Formula	Symmetry	System	Functional	CO adsorption energy with the functional used in this calculation [eV]
HoYCl6	F222	(110) surface	r2SCAN+rVV10	-0.68